Task: estimate the r2SCAN+rVV10 result for the short-circuited TiN(111)/wz-Al₀.₆₇Sc₀.₃₃N(0001)/TiN(111) heterostructure with each electrode terminated by its Ti plane (8 cation planes thick, ordered alloy with zigzag chains of the rarer cation, rock-salt TiN strained to fit the film, abrupt single-domain model, with 1/3 N removed for each outermost cation at its top interface, polarized away from the top interface, planes counted from the interface that the polarization points away from) (remark: not checked against measurements; the electrode is strained by up to 5.6%).
Answer: average Bader charge of the cations in cation plane 7 2.22 e and average Bader charge of the cations in cation plane 8 1.74 e

Q: What does HSE06 (partly with r2SCAN force constants) + T-matrix and Boltzmann transport give for Be_Ge in zinc-blende Ge₀.₅Si₀.₅ (ordered host, 1×10²⁰ defects per cm³ in charge state -2, at 300 K, within the RTA, excluding free-carrier scattering) (remark: the same calculation in r2SCAN missed its lab check on dopants that give free carriers; from a small supercell, whose images affect the defect strongly; the real, disordered material conducts heat much less well)?
A: The phonon frequency f_50 at 50% of the accumulated κph is 1.8 THz and the phonon MFP at 50% thermal conductivity accumulation is 850 nm.

Q: What does ωB97X-D3(BJ) give for gaseous Ir(dmae)2 (name: bis(2-dimethylaminoethoxo)iridium)?
A: The distance from central Ir to ligand O is 1.965 Å, the distance from central Ir to ligand N is 2.092 Å, the θ_N-Ir-N is 180 deg, the smallest angle between Ir–N and Ir–O bonds at the same Ir atom is 85 deg, the largest N–Ir–O bond angle is 95 deg and the θ_O-Ir-O is 178 deg.

Task: estimate the r2SCAN on HSE06 geometries result for the (O_C + V_C) complex in 4H-SiC (4H polytype, charge -1, spin 1/2, on the hexagonal site of C and the quasi-cubic site of C, about Cs symmetry, nucleus: Si with 2 C at 2.19 to 2.20 Å and 3 Si at 2.30 to 2.42 Å, with the most spin) (remark: the isotropic part lacks core polarization).
Answer: isotropic ²⁹Si hyperfine parameter A_iso -736 MHz and b(²⁹Si) (A∥ = a + 2b) -8.85 MHz

Q: What does HSE06 on r2SCAN+rVV10 geometries give for a substrate-free HfO₂ film with a thickness of 7 cation layers, cut parallel to the (101) plane of the polar Pca21 crystal (c as the polar axis, unpassivated) (remark: not checked against measurements; it may have no barrier to the lower form; only metastable)?
A: The E_vac(P+ face) − E_vac(P− face) is -2.43 eV.

Task: estimate the HSE06 on r2SCAN geometries result for an O atom (neighbours Ga at 1.89 Å (which has 4 O), Ga at 1.90 Å (4 O), Zn at 2.26 Å (5 O), In at 2.37 Å (4 O); 2.73 Å from the defect) at an O vacancy (charge +1; the missing O was bonded to 1 In and 2 Ga; nearest metals In at 2.1 Å, Ga at 2.1 Å, Ga at 2.8 Å, Ga at 3.2 Å and Ga at 3.3 Å) in amorphous In-Ga-Zn oxide (In:Ga:Zn = 1:3:2) (remark: a learned potential made the glass; it may ionize in a larger cell; this form is never the stable one in HSE06).
Answer: s-orbital spin population in the atom's PAW sphere 0.018 electrons and np↑ − np↓ within the atomic PAW sphere 0.057 electrons

Task: estimate the HSE06 hybrid DFT result for the Cl-for-O substitution in amorphous In-Zn oxide with 1 In to every 1 Zn (O site, original bond lengths 1.95 Å (Zn), 2.05 Å (In), 2.11 Å (In)) (remark: a learned potential made the glass; not checked against measurements; one site in one model; includes a lasting rearrangement of the glass).
Answer: reaction energy for filling the oxygen vacancy with ½Cl₂ (charge state 0 → +1, Fermi level at the CBM, negative if favorable) -1.79 eV and reaction energy for filling the oxygen vacancy with ½Cl₂ (charge state +2 → +1, Fermi level at the CBM, negative if favorable) -1.73 eV

Q: What does r2SCAN+rVV10 give for CoCp2 adsorbed on hydroxylated rutile SnO2(110), with 4.7 terminal OH and 4.7 bridging OH per nm² (coverage 0.78 per nm², intact) (remark: a self-trapped state could be lower; the gap nearly closes, so it's sensitive to the cell and method)?
A: The non-local van der Waals contribution to the adsorption energy is -0.54 eV.

Q: What does PW6B95-D3(BJ)//ωB97X-D3(BJ) give for gas-phase Si₂H₆ activation by Pt(CH₃)₂(CO) through oxidative addition to yield Pt(SiH₃)₂(CH₃)₂(CO) (remark: the same calculation in ωB97M-V missed its lab check on activation energies)?
A: The ΔH‡ (298 K, singlet path, vs. separated reactants) is -51.4 kJ/mol.

Task: estimate the RPBE//r2SCAN+rVV10 result for the reaction H2S(g) → SH* + H* (dissociative adsorption) at the two atoms of one dimer (bare Si and bare Si) on otherwise Cl-covered Si(001)-2×1 (2.36 nm² cell) (remark: not checked against measurements).
Answer: precursor-state adsorption energy before reaction (negative = bound) -0.61 eV and E_rxn (product vs. separated reactants) -2.08 eV

Task: estimate the r2SCAN with spin–orbit coupling + Boltzmann transport with a constant mean free path result for LuSi (Cmcm) (r2SCAN structure, axes c < a < b) (remark: not checked against measurements).
Answer: transverse Lorentz-force magnetoresistance Δρ/ρ (mean over three axes, B × MFP = 100 T nm) 0.71 %, transverse Lorentz-force magnetoresistance Δρ/ρ (mean over three axes, B × MFP = 1000 T nm) 29 %, orbital LMR at B × MFP = 100 T nm (mean of three axes) 0.32 % and orbital LMR at B × MFP = 1000 T nm (mean of three axes) 15 %

Task: estimate the HSE06 on r2SCAN geometries (VASP) result for As replacing In at the coherent twin interface with (111) twin plane in InP (F4̄3m) (rotational twin, 0 charge state, energy at its bulk site set to zero) (remark: not checked against measurements).
Answer: relative defect energy ΔE at a hexagonal (h) site 1.3 Å from the fault mid-plane towards the anion-polar face -0.017 eV and site energy ΔE in a cubic stacking environment, 2.1 Å from the centre of the planar defect towards the cation-terminated face -0.050 eV

Task: estimate the HSE06+D3(BJ)//r2SCAN+rVV10 result for a 6-atom Rh cluster on α-cristobalite SiO2(101) with 4.9 Si-CH3 per nm² (lowest form found, unreacted with the surface) (remark: the same calculation in r2SCAN+rVV10 missed its lab check; an atom lies within the surface; rests on an intact structure that is metastable against reacting with the surface).
Answer: −E_form per atom of the adsorbed cluster, relative to isolated adatoms (positive = stable) 1.27 eV

Task: estimate the HISS result for a-In-Ga-Zn-O (In:Ga:Zn = 3:1:2) containing an F_i defect (fluoride site at q = -1, bond lengths F–Zn 1.94 Å and F–In 2.18 Å, EF at the CBM, referenced to ½F₂) (remark: a learned potential made the glass; not checked against measurements; one site in one model).
Answer: charged-state formation energy (q = -1) -3.59 eV

Task: estimate the optB88-vdW//rev-vdW-DF2 result for Ti(C6H6) adsorbed on Si-terminated C54-TiSi2(111) precovered with 17.6 Si per nm² (1.82 nm² cell) (remark: the same calculation in rev-vdW-DF2 missed its lab check on clean surfaces; the surface itself rearranges; the layer rearranges into a lower form than its reference; an adsorbed state may be short-lived; the layer is metastable; the clean surface's cell may differ in width).
Answer: ΔE_ads relative to the clean surface (positive = weaker adsorption) -0.15 eV

Q: What does ωB97M-V//ωB97X-D3(BJ) give for the GaHF₂···Al(CH₃)₂F product complex formed by gas-phase ligand exchange between GaF₃ and AlH(CH₃)₂ (S = 0) (remark: not checked against measurements)?
A: The enthalpy minus the summed enthalpies of the isolated reactants, all at 298 K is -323.4 kJ/mol.

Task: estimate the HSE06-D3(BJ)//r2SCAN+rVV10 result for the reaction O-[C3H9Si]* + HfCl4 → O-HfCl3* + [C3H9Si]Cl at a full inhibitor layer of (dimethylamino)trimethylsilane (bound by SiMe3(NMe2) + H* → SiC3H9* + C2H7N; 3.4 per nm²), less one molecule per cell, on amorphous TiO₂ with 4.1 OH/nm² (supercell area of 1.46 nm²) (remark: not checked against measurements; one patch of a glass that a learned potential made).
Answer: transition-state energy relative to the separated reactants -0.16 eV, transition-state energy relative to the adsorbed state 1.77 eV, ΔE, separated reactants → adsorbed products -1.08 eV and E(separated products) − E(separated reactants) 0.04 eV

Q: What does ωB97M-V/SMD//B3LYP-D4 with no outer waters give for [Mn(C₃H₂O₄)(H₂O)₄](aq) (octahedral, sextet, ligand bound by 2 carboxyl O; ligand, in any protonation state: malonate)?
A: The HOMO energy is -8.813 eV, the lowest unoccupied MO energy (orbital may be spatially diffuse) is 0.518 eV, the gas-to-solution transfer energy (continuum solvent model) is -290.2 kJ/mol and the electric dipole moment is 21.97 D.

Task: estimate the PBEsol on r2SCAN geometries result for Cu diffusing by the vacancy mechanism in Mo (Im3̄m) (substitutional on the Mo site, paired with V_Mo) (remark: the same calculation in r2SCAN missed its lab check on differences between solutes).
Answer: activation energy of diffusion with equilibrium vacancies 4.00 eV and activation energy for diffusion with a frozen-in vacancy concentration 1.02 eV

Task: estimate the ωB97M-V//PBE0-D3(BJ) result for the gas-phase reaction Si(CH3)3(OC(CF3)(CHC(CF3)(O))) → Si(CH3)(OC(CF3)(CHC(CF3)(O))) + C2H6 (remark: not checked against measurements; a ground state's spin is unsure).
Answer: ΔHr(T = 298 K) 176.1 kJ/mol

Q: What does r2SCAN on r2SCAN+rVV10 geometries give for a substrate-free HfO₂ film with a thickness of 6 cation layers, cut parallel to the (001) plane of the polar Pca21 crystal (polar axis c, 1×2 cell, with 2 × (OH⁻ added on the positive face and H⁺ added on the negative face), doped with 1 La for Hf and 1 F for O per 52 Å² cell, dopants in the middle layers) (remark: not checked against measurements)?
A: The solution energy (taking up hexagonal La2O3 and HF and giving off monoclinic HfO2 and H2O) is -0.886 eV per La.

Q: What does CCSD(T)//ωB97X-D3(BJ) give for the gas-phase dissociation In(NH2) → In + NH2 (remark: not checked against measurements)?
A: The bond strength (BDE, 0 K) is 3.06 eV.

Q: What does ωB97M-V/SMD//B3LYP-D4 with no outer waters give for aqueous [Ni(C4H4O4)(H2O)5] (octahedral, triplet, ligand bound by 1 carboxyl O; ligand, in any protonation state: succinate)?
A: The HOMO energy is -9.822 eV, the lowest unoccupied MO energy (orbital may be spatially diffuse) is 0.594 eV, the gas-to-solution transfer energy (continuum solvent model) is -239.2 kJ/mol and the electric dipole moment is 17.33 D.

Q: What does r2SCAN meta-GGA give for an O atom (bonded to 2 In and 1 Ga; 2.66 Å from the defect) at interstitial H (charge -1; as a hydroxyl; nearest metals Ga at 2.4 Å, In at 2.5 Å, Zn at 2.7 Å, In at 2.9 Å and In at 3.0 Å) in low-density amorphous InGaZnO₄ (4.75 g/cm³) (remark: not checked against measurements; a learned potential made the glass; metals trap two of the electrons, and in HSE06 such forms are almost never as stable as charge +1; without the cell's charged background, about 0.2 eV higher per unit of positive charge; with the core hole its sign may differ)?
A: The O 1s binding energy shift in the initial-state approximation, relative to the O mean in the pristine film is -0.22 eV and the initial-state chemical shift of the O 1s XPS binding energy from the same atom's defect-free value is 0.22 eV.

Task: estimate the r2SCAN meta-GGA result for an isolated [100] wire in vacuum, 1.23 nm in diameter, of Ir (Fm3̄m) (32 atoms in one repeat length) (remark: this method missed its lab check on elements' work functions).
Answer: electron work function 5.00 eV

Task: estimate the DD-PBE0 on HSE06 geometries result for Nᵢ in c-In₂O₃ (charge 0, spin 1/2, about C1 symmetry, nucleus: O with 1 N at 1.34 Å and 2 In at 2.07 to 2.34 Å, part of the defect, 1.34 Å from the atom with the most spin).
Answer: ¹⁷O isotropic hyperfine coupling constant -32.8 MHz, ¹⁷O dipolar hyperfine coupling T (A∥ = a_iso + 2T) -62.3 MHz, quadrupolar coupling constant χ of oxygen-17 -10.4 MHz and Voronoi atomic spin population ρ 0.350 electrons

Task: estimate the LAK on r2SCAN geometries result for an In atom (bonded to 5 O; 3.82 Å from the defect) at an O vacancy (charge 0; the missing O was bonded to 1 Ga and 2 Zn; nearest metals Ga at 1.5 Å, Zn at 1.6 Å, Zn at 1.7 Å, Zn at 3.2 Å and Ga at 3.3 Å) in amorphous 1:1:2 indium-gallium-zinc oxide (remark: such values missed their lab check, which had only other elements; a learned potential made the glass).
Answer: ¹¹⁵In C_Q -273 MHz

Task: estimate the rev-vdW-DF2//r2SCAN+rVV10 result for the removal of one surface atom as H2O(g) on fluorinated α-Al₂O₃(0001) (15.3 bridging F/nm²) after adsorption of 4.4 HF/nm² (cell area 1.37 nm²) (remark: not checked against measurements; a rebuilt layer, which a real surface needn't reach; an upper bound).
Answer: energy cost of removal at the easiest site found, with any ligands abstracted from the surface 1.20 eV

Q: What does LAK on r2SCAN geometries give for an In atom (bonded to 6 O; 3.67 Å from the defect) at interstitial H (charge -1; as a hydroxyl; nearest metals Zn at 2.5 Å, In at 2.7 Å, In at 2.8 Å, Ga at 2.9 Å and Zn at 2.9 Å) in amorphous 2:2:1 indium-gallium-zinc oxide (remark: such values missed their lab check, which had only other elements; a learned potential made the glass; it may ionize in a larger cell; metals trap two of the electrons, and in HSE06 such forms are almost never as stable as charge +1; includes a lasting rearrangement of the glass)?
A: The ¹¹⁵In C_Q is -88 MHz.

Task: estimate the scalar-relativistic ωB97M-V result for an isolated pair of neutral Ba atoms (lowest electronic state found, head-on collision, by centre-of-mass energy) (remark: not checked against measurements).
Answer: classical turning point at 1000 eV 0.754 Å and classical turning point at 3000 eV 0.539 Å

Q: What does r2SCAN+rVV10 give for a shorted MIM capacitor with a wurtzite Al₀.₆₇Sc₀.₃₃N(0001) dielectric and Pt(111) electrodes (8 cation planes thick, ordered alloy with zigzag chains of the rarer cation, fcc Pt strained to fit the film, abrupt single-domain model, with Si in place of all the outermost cations at its top interface, polarized away from the top interface, at the interface that the polarization points away from) (remark: not checked against measurements; the film reconstructed here)?
A: The areal density of N(film)–Pt(electrode) contacts is 7.2 per nm², the shortest contact distance between film N and electrode Pt atoms is 2.14 Å, the average contact length d_avg from nitrogen in the film to platinum in the electrode is 2.21 Å, the areal density of Si(film)–Pt(electrode) contacts is 10.9 per nm², the shortest contact distance between film Si and electrode Pt atoms is 2.22 Å and the average contact length d_avg from silicon in the film to platinum in the electrode is 2.38 Å.

Q: What does optB88-vdW//rev-vdW-DF2 give for CH3CHCH adsorbed on Si-terminated TaSi2(10-12) (remark: the same calculation in rev-vdW-DF2 missed its lab check)?
A: The formation energy with CH₄(g) and H₂(g) as reference states is 2.00 eV.